Calculated properties

[OFR2] MgYAu2 in P6_3/mmc: ΔHf = -0.79 eV atom⁻¹
[WC] Si2CN4 in Aea2, -1% uniaxial strain along [010]: calculated direct gap Eg,dir = 4.322 eV